formula, space group, system, theory, remark, defect formation energy [eV]
GeSb2SeTe3, -, "neutral Te vacancy (next to 3 Ge and 3 Sb) in a sheet, 28-atom supercell, referenced to the pure elements", WC, doubtful: it includes the strain energy of another functional's geometry, 1.7
fcc copper, -, "neutral O interstitial, 27-atom supercell, referenced to the pure elements", PBE+D3(BJ), doubtful: it includes the strain energy of another functional's geometry, 0.6
RuPtO4, Cmmm, "neutral Pt vacancy, 24-atom supercell, referenced to the pure elements", DFT-PBE, doubtful: it includes the strain energy of another functional's geometry, 1.7
PbSbO2Br, I4mm, "neutral Sb vacancy, 25-atom cell, from the pure elements", DFT-PBE, -, 3.9